| formula | system | functional | remark | d_min of the C atom (bond to W) [Å] | q_B(C), the net Bader charge [e] |
|---|---|---|---|---|---|
| C on O's site in a stack of orthorhombic Hf0.5Zr0.5O2 between W(001) electrodes with 6.0 more O per nm² | outermost electrode layer at interface 1, site coordinated by 1 W + 2 Zr, 7.5×10¹³ cm⁻² | r2SCAN | one site in one model; the defect moves or rebonds away from this site | 1.92 | -1.45 |